crystal	case	theory	remark	E_form at the electrode E_F vs. graphite and molecular N2 [eV]
substitutional C on the N site in the TiN(111)/orthorhombic Hf0.5Zr0.5O2/TiN(111) stack with 5.6 extra O atoms per nm²	within the electrode, d = 1.1 Å from interface 1, site with 6 Ti bonds, 6.3×10¹³ cm^-2	LAK	one site in one model; not checked against measurements	1.46